Q: What does r²SCAN give for URhGe [P6̄2m, No. 189]?
A: The total magnetic moment per atom is 0.75 μB/atom.
In experiments on URhGe (Pnma), the saturation moment per atom is 0.13 μB.

Q: What does r²SCAN give for Mg2MnH6 [I4/mmm]?
A: The E_f is -0.20 eV/atom.

Q: What does PBE give for scheelite-type NaIO₄?
A: The modulus of rigidity (G) is 11.2 GPa and the elastic modulus is 29 GPa.

Task: estimate the r2SCAN+rVV10 result for NiCoO₃ [R3̄, No. 148].
Answer: energy by which FM order is favored over the best competing order 58.2 meV per magnetic atom

Task: estimate the rev-vdW-DF2 result for KAuS [Cmcm, No. 63].
Answer: theoretical smallest direct gap 2.26 eV

Task: estimate the PBE result for ScAlO [P4/nmm, No. 129].
Answer: mean atomic volume 16.7 Å^3/atom

Task: estimate the r²SCAN result for CrB3S6 [P63/m].
Answer: theoretical smallest direct gap 1.80 eV

Q: What does r²SCAN give for BaAgCuS₂ [P4/nmm, No. 129]?
A: The theoretical smallest direct gap is 0.93 eV.

Q: What does PBEsol give for Pb₇Te₆I₂ [P1̄, No. 2]?
A: The total magnetic moment per atom is 0.00 μB/atom.

Task: estimate the r²SCAN result for ZrMn4As2 [P42/mnm].
Answer: mean atomic volume 15.0 Å^3/atom

Task: estimate the r2SCAN+rVV10 result for CdZr2N2Cl4 [P63mc].
Answer: mean atomic volume 19.5 Å^3/atom

Task: estimate the r2SCAN+U+rVV10 result for Fe₅Br₂Cl₁₀ [P2/m, No. 10] (remark: the magnetic order is undecided).
Answer: site magnetic moment (max.) 4.05 μ_B, net magnetization 0.65 T and energy by which FM order is favored over the best competing order 11 meV per magnetic atom

Q: What does DD-r2SCANH with spin-orbit coupling give for double perovskite Cs₂NaScF₆?
A: The theoretical VBM–CBM gap is 12.68 eV.

Task: estimate the r2SCAN+U result for FeV₃O₉ [C2/c, No. 15].
Answer: density 2.94 g cm⁻³ and decomposition energy ΔEd (compound minus competing phases) 12 meV per atom

Q: What does PBE give for TaRuOs [Pnma]?
A: The mean atomic volume is 15.4 Å^3/atom.

Q: What does r2SCAN+rVV10 give for Na₂(NH₃)H₂ [Cm, No. 8]?
A: The vacuum level offset ΔE_vac between the two sides of an isolated layer is 1.67 eV.

Task: estimate the r²SCAN result for Cd₃(AsO₄)₂ [C2/m, No. 12].
Answer: density 5.57 g cm⁻³ and E_coh per atom 3.81 eV/atom

Q: What does r²SCAN give for ThB₁₂ [Fm3̄m, No. 225]?
A: The total magnetic moment per atom is 0.00 μB/atom.

Task: estimate the r²SCAN result for SbTe [P-3m1].
Answer: total magnetic moment per atom 0.00 μB/atom

Q: What does r²SCAN give for NaBaSb [P4/nmm, No. 129]?
A: The density is 4.39 g cm⁻³, the decomposition energy ΔEd (compound minus competing phases) is 21 meV per atom and the E_coh per atom is 2.94 eV/atom.

Task: estimate the r²SCAN result for MoAl2 [P6222].
Answer: density 5.46 g cm⁻³, decomposition energy ΔEd (compound minus competing phases) 186 meV per atom, E_coh per atom 4.44 eV/atom and DOS at EF 0.64 per eV per atom

Task: estimate the r²SCAN result for RbCuHfS₃ [Cmcm, No. 63].
Answer: ion-clamped dielectric constant (r²SCAN) 6.50

Q: What does HSE06 give for KSnP [R3m, No. 160]?
A: The theoretical smallest direct gap is 1.57 eV.

Task: estimate the r²SCAN result for WMo4N3 [P-6m2].
Answer: total magnetic moment per atom 0.00 μB/atom